Calculated properties

Within harmonic transition-state theory on optB88-vdW//rev-vdW-DF2, BOH* → OH* + B* on Mo(111) (remark: the same calculation in rev-vdW-DF2 missed its lab check on barriers) is found to have a log10 kf(200 °C) in s⁻¹ of 6.6, a log10 kf(300 °C) in s⁻¹ of 7.7, a log10 kf(400 °C) in s⁻¹ of 8.6 and a log10 of the backward rate constant in site⁻¹ s⁻¹ at 300 °C and unit coverages of 6.4.
Within harmonic transition-state theory on r2SCAN+rVV10//rev-vdW-DF2, the elementary step CF₃C(O)CO* + * → CF₃CO* + CO* on Rh(211) (remark: the same calculation in rev-vdW-DF2 missed its lab check on barriers; the slab's lower magnetic state isn't used) is found to have a log10 kf(200 °C) in s⁻¹ of 9.0, a log10 kf(300 °C) in s⁻¹ of 9.7, a log10 kf(400 °C) in s⁻¹ of 10.2 and a log10 of the backward rate constant in site⁻¹ s⁻¹ at 300 °C and unit coverages of -1.2.
the reaction TaCp(CO)2* → TaCp(CO)* + CO* on Al-terminated Al3Ta(110) was studied in harmonic transition-state theory on r2SCAN+rVV10//rev-vdW-DF2 (remark: the same calculation in rev-vdW-DF2 missed its lab check on barriers), where its log10 kf(200 °C) in s⁻¹ equals 6.9, its log10 kf(300 °C) in s⁻¹ equals 8.0, its log10 kf(400 °C) in s⁻¹ equals 8.7 and its log10 of the backward rate constant in site⁻¹ s⁻¹ at 300 °C and unit coverages equals 9.4.
Within harmonic transition-state theory on rev-vdW-DF2, *CH₃N(C)CH₂CH(CH₃)O + *O → *CH₃N(C)CH₂CH(CH₂)O + *OH on Ni(111) (remark: this method missed its lab check on barriers) is found to have a base-10 logarithm of the per-site forward rate constant in s⁻¹ at 200 °C and unit coverages of -5.8, a base-10 logarithm of the per-site forward rate constant in s⁻¹ at 300 °C and unit coverages of -2.5, a base-10 logarithm of the per-site forward rate constant in s⁻¹ at 400 °C and unit coverages of -0.2 and a log10 of the backward rate constant in site⁻¹ s⁻¹ at 300 °C and unit coverages of 3.9.
the step in which adsorbed Al(CH₃)₃Cl and adsorbed Rh(PF₃)₂ react to give adsorbed Rh(CH₃)(PF₃)₂ and adsorbed Al(CH₃)₂Cl on Al/Rh-terminated RhAl(110) was studied in harmonic transition-state theory on rev-vdW-DF2 (remark: this method missed its lab check on barriers; a pose with a barely broken bond is lower; only an estimate, as no saddle converged; further bonds break past the saddle), where its base-10 logarithm of the per-site forward rate constant in s⁻¹ at 200 °C and unit coverages equals -1.1, its base-10 logarithm of the per-site forward rate constant in s⁻¹ at 300 °C and unit coverages equals 1.3 and its base-10 logarithm of the per-site forward rate constant in s⁻¹ at 400 °C and unit coverages equals 3.1.
Within harmonic transition-state theory on RPBE//rev-vdW-DF2, loss of one H atom from adsorbed CH₂ to the surface, forming CH* and H*, on Si-terminated Mo₃Si(110) is found to have a log10 kf(200 °C) in s⁻¹ of 8.1, a log10 kf(300 °C) in s⁻¹ of 8.9, a log10 kf(400 °C) in s⁻¹ of 9.6 and a log10 of the backward rate constant in site⁻¹ s⁻¹ at 300 °C and unit coverages of 12.1.
cyclo[CH₂CH₂CH₂CHCH]_ads → cyclo[CH₂CH₂CHCHCH]_ads + H_ads at the ruthenium (0001) surface was studied in harmonic transition-state theory on r2SCAN+rVV10//rev-vdW-DF2 (remark: the same calculation in rev-vdW-DF2 missed its lab check on barriers), where its log10 kf(200 °C) in s⁻¹ equals 11.8, its log10 kf(300 °C) in s⁻¹ equals 12.0, its log10 kf(400 °C) in s⁻¹ equals 12.2, its log10 of the backward rate constant in site⁻¹ s⁻¹ at 300 °C and unit coverages equals 7.1 and its log10 of the reactive sticking probability at 300 °C equals 0.0.
Within harmonic transition-state theory on r2SCAN+rVV10//rev-vdW-DF2, the reaction W((CH3)3CN)2(N(CH3)2)* → W((CH3)3CN)2* + N(CH3)2* on Si-terminated tetragonal WSi2(112) (remark: the same calculation in rev-vdW-DF2 missed its lab check on barriers; the barrier may be too low, as DFT didn't follow the whole path) is found to have a log10 kf(200 °C) in s⁻¹ of 9.8, a log10 kf(300 °C) in s⁻¹ of 10.5, a log10 kf(400 °C) in s⁻¹ of 11.0 and a log10 of the backward rate constant in site⁻¹ s⁻¹ at 300 °C and unit coverages of 2.7.
Within harmonic transition-state theory on r2SCAN+rVV10//rev-vdW-DF2, loss of one H atom from adsorbed SiH₂ to the surface, forming SiH* and H*, on Si-terminated NbSi₂(10-12) (remark: the same calculation in rev-vdW-DF2 missed its lab check on barriers) is found to have a log10 kf(200 °C) in s⁻¹ of 13.0, a log10 kf(300 °C) in s⁻¹ of 13.1, a log10 kf(400 °C) in s⁻¹ of 13.1 and a log10 of the backward rate constant in site⁻¹ s⁻¹ at 300 °C and unit coverages of 8.9.
Within harmonic transition-state theory on rev-vdW-DF2, the acac* → CH₃C(O)CHC(CH₂)O* + H* step on the Al/Co-terminated (110) facet of CoAl (acac: acetylacetonate) (remark: this method missed its lab check on barriers) is found to have a log10 kf(200 °C) in s⁻¹ of 8.0, a log10 kf(300 °C) in s⁻¹ of 8.9, a log10 kf(400 °C) in s⁻¹ of 9.5 and a log10 of the backward rate constant in site⁻¹ s⁻¹ at 300 °C and unit coverages of 4.8.
TiF₂* → TiF* + F* on the Si/Ti-terminated C54-TiSi₂(131) surface (lattice parameters a < b < c) was studied in harmonic transition-state theory on r2SCAN+rVV10//rev-vdW-DF2 (remark: the same calculation in rev-vdW-DF2 missed its lab check on barriers; the saddle has no imaginary mode on a rigid slab; the surface itself rearranges), where its log10 kf(200 °C) in s⁻¹ equals 1.1, its log10 kf(300 °C) in s⁻¹ equals 3.2, its log10 kf(400 °C) in s⁻¹ equals 4.6 and its log10 of the backward rate constant in site⁻¹ s⁻¹ at 300 °C and unit coverages equals 11.1.
Within harmonic transition-state theory on optB88-vdW//rev-vdW-DF2, the reaction Ir(cyclo[C(CHCH3)CHCHCHCH])(cod)* → Ir(cod)* + cyclo[C(CHCH3)CHCHCHCH]* on Si-terminated IrSi(011) (axes b < a < c) (cod: 1,5-cyclooctadiene) (remark: the same calculation in rev-vdW-DF2 missed its lab check on barriers; no saddle was found on the path) is found to have a log10 kf(200 °C) in s⁻¹ of 11.0, a log10 kf(300 °C) in s⁻¹ of 11.5, a log10 kf(400 °C) in s⁻¹ of 11.9 and a log10 of the backward rate constant in site⁻¹ s⁻¹ at 300 °C and unit coverages of 2.0.
the reaction SiH2SiH2* → 2 SiH2* on Ni-terminated δ-Ni2Si(100) (axes b < a < c) was studied in harmonic transition-state theory on RPBE//rev-vdW-DF2, where its log10 kf(200 °C) in s⁻¹ equals 7.0, its log10 kf(300 °C) in s⁻¹ equals 8.0, its log10 kf(400 °C) in s⁻¹ equals 8.8 and its log10 of the backward rate constant in site⁻¹ s⁻¹ at 300 °C and unit coverages equals 9.0.
Within harmonic transition-state theory on rev-vdW-DF2, the dissociation of adsorbed C₂H₄ into adsorbed CH₂CH and H on the Co/Si-terminated CoSi(100) surface (remark: this method missed its lab check on barriers) is found to have a log10 kf(200 °C) in s⁻¹ of 1.5, a log10 kf(300 °C) in s⁻¹ of 3.4, a log10 kf(400 °C) in s⁻¹ of 4.6, a log10 of the backward rate constant in site⁻¹ s⁻¹ at 300 °C and unit coverages of 4.5 and a log10 of the reactive sticking probability at 300 °C of -1.9.
Within harmonic transition-state theory on r2SCAN+rVV10//rev-vdW-DF2, the reaction Ir(EtCp)(chd)* → Ir(cyclo[C(CHCH3)CHCHCHCH])(chd)* + H* on Ir(111) (chd: 1,3-cyclohexadiene) (remark: the same calculation in rev-vdW-DF2 missed its lab check on barriers) is found to have a log10 kf(200 °C) in s⁻¹ of 7.9, a log10 kf(300 °C) in s⁻¹ of 9.0, a log10 kf(400 °C) in s⁻¹ of 9.8, a log10 of the backward rate constant in site⁻¹ s⁻¹ at 300 °C and unit coverages of -19.7 and a log10 of the reactive sticking probability at 300 °C of 0.0.
Ti(NH₃)Br* → Ti(HBr)(NH₂)* on N/Ti-terminated TiN(100) was studied in harmonic transition-state theory on optB88-vdW//rev-vdW-DF2 (remark: the same calculation in rev-vdW-DF2 missed its lab check on barriers; a lower path, on which other bonds change too, may exist), where its log10 kf(200 °C) in s⁻¹ equals -11.7, its log10 kf(300 °C) in s⁻¹ equals -7.4, its log10 kf(400 °C) in s⁻¹ equals -4.4 and its log10 kb(300 °C) in s⁻¹, backward reaction equals 3.8.